[r2SCAN+rVV10] F2 adsorbed on GaN(0001), with NH2 on three in four of the top Ga atoms and NH3 on the rest, coverage 0.95 per nm², intact (remark: not checked against measurements; the slab has an unscreened polarization field; at best metastable, as a reacted form is lower in r2SCAN+rVV10): E_ads (negative for stable adsorption) = -0.14 eV
[r2SCAN+rVV10//rev-vdW-DF2] Rh(acac)(CO)2 adsorbed on Rh(211) precovered with 7.3 CO per nm², 1.78 nm² cell, acac: acetylacetonate (remark: the same calculation in rev-vdW-DF2 missed its lab check on clean surfaces; the slab's lower magnetic state isn't used): adsorption energy (negative values indicate binding) = -3.10 eV
[rev-vdW-DF2] MgCp2 adsorbed on bare TiN(100), coverage 0.86 × 10¹⁴ cm⁻², molecular state (remark: the same calculation in r2SCAN+rVV10 missed its lab check; partly dissociated, with a bond stretched by over 18%): E_ads (negative for stable adsorption) = -0.88 eV
[optB88-vdW//rev-vdW-DF2] Ni(PF3)4(ads) on (Ni,Si)-terminated NiSi(111) with PF3(ads) already present at 1.9 nm⁻², cell cross-section 1.54 nm^2 (remark: the same calculation in rev-vdW-DF2 missed its lab check on clean surfaces): adsorption energy (negative values indicate binding) = -0.97 eV, ΔΔE_ads vs. clean surface (positive = weaker binding) = -0.23 eV
[optB88-vdW//rev-vdW-DF2] Si3H8 adsorbed on Co/Si-terminated CoSi(100) precovered with 3.4 CO per nm², 1.17 nm² cell (remark: the same calculation in rev-vdW-DF2 missed its lab check on clean surfaces; it may split as it lands): adsorption energy (negative values indicate binding) = -2.26 eV
[RPBE-D3//r2SCAN+rVV10] WF6 adsorbed on fluorinated monoclinic ZrO2(001) with 7.5 bridging F per nm², coverage 0.93 × 10¹⁴ cm⁻², molecular state (remark: not checked against measurements): E_ads (negative for stable adsorption) = -0.21 eV
[RPBE//rev-vdW-DF2] adsorbed CH3 on Si-terminated NbSi2(10-12) carrying 16.3 pre-adsorbed F per nm², cell cross-section 1.53 nm^2 (remark: the same calculation in rev-vdW-DF2 missed its lab check on clean surfaces; the surface itself rearranges; the layer rearranges into a higher form than its reference, and a lower one may exist; the layer has a lower arrangement that the search missed; may include a further rebuilding of the surface): adsorption energy (negative values indicate binding) = -1.49 eV, ΔΔE_ads vs. clean surface (positive = weaker binding) = 0.54 eV
[rev-vdW-DF2] NH3 adsorbed on Ru/Si-terminated CsCl-type RuSi(110) precovered with 6.2 N per nm², 0.97 nm² cell (remark: this method missed its lab check on clean surfaces; the surface itself rearranges): adsorption energy (negative values indicate binding) = -1.36 eV, ΔΔE_ads vs. clean surface (positive = weaker binding) = -0.36 eV
[rev-vdW-DF2] MoO2(acac)2 adsorbed on Mo(321) precovered with 9.0 NH per nm², 1.67 nm² cell, acac: acetylacetonate (remark: this method missed its lab check on clean surfaces; the layer rearranges into a higher form than its reference, and a lower one may exist; the search may have missed a lower arrangement of the layer): adsorption energy (negative values indicate binding) = -3.80 eV
[rev-vdW-DF2//r2SCAN+rVV10] ZrCl4 adsorbed on OH-terminated Si(111), with one OH on each top Si atom, coverage 0.87 × 10¹⁴ cm⁻², molecular state (remark: not checked against measurements; an idealized termination; at best metastable, as a reacted form is lower in r2SCAN+rVV10): E_ads (negative for stable adsorption) = -0.96 eV
[ωB97M-V//r2SCAN+rVV10] SiH2Cl2/SrO-terminated tetragonal SrTiO3(001) (clean), coverage 0.83 × 10¹⁴ cm⁻², molecular state (remark: not checked against measurements; the real surface's reconstruction is left out; a bond of the surface opens): E_ads (negative for stable adsorption) = -3.16 eV
[rev-vdW-DF2//r2SCAN+rVV10] atomic N adsorbed on β-Si3N4(0001) with 6.0 Si-H and 6.0 NH per nm², coverage 0.67 per nm² (remark: not checked against measurements; at best metastable, as a reacted form is lower in r2SCAN+rVV10; a bond of the surface opens): E_ads (negative for stable adsorption) = -2.20 eV, adsorption energy using one-half the total energy of free N2 as the zero = 2.96 eV
[optB88-vdW//rev-vdW-DF2] Co(CO)3(NO) adsorbed on the N(CH3)2-precovered Si-terminated CoSi2(111) surface (2.7 N(CH3)2/nm²), cell cross-section 1.12 nm^2 (remark: the same calculation in rev-vdW-DF2 missed its lab check on clean surfaces): adsorption energy (negative values indicate binding) = -0.82 eV, ΔΔE_ads vs. clean surface (positive = weaker binding) = -0.30 eV
[r2SCAN+rVV10//rev-vdW-DF2] Al(C2H5)2Br adsorbed on Al-terminated D023-ZrAl3(110) (remark: the same calculation in rev-vdW-DF2 missed its lab check; some starts fell apart, so it may be short-lived): adsorption energy (negative values indicate binding) = -1.82 eV, E_f (vs. Al(s), HBr(g), CH4(g), H2(g)) = 0.18 eV
[rev-vdW-DF2] Al(N(CH3)2)2(iPr-amd) adsorbed on Al/Cu-terminated η2-CuAl(001) (axes b < c < a), iPr-amd: N,N'-diisopropylacetamidinate (remark: this method missed its lab check): adsorption energy (negative values indicate binding) = -2.58 eV, E_f (vs. Al(s), CH4(g), NH3(g), H2(g)) = 6.19 eV
[r2SCAN+rVV10] TiI4/monoclinic HfO2(-111) adsorption system, bare surface, coverage 0.76 × 10¹⁴ cm⁻², molecular state (remark: not checked against measurements; at best metastable, as a reacted form is lower in r2SCAN+rVV10): E_ads (negative for stable adsorption) = -3.23 eV